DFT results

[RPBE] chalcanthite (CuSO4·5H2O) (remark: it relaxed far from the starting structure): spin magnetic moment μS on the copper atom = 0.69 μ_B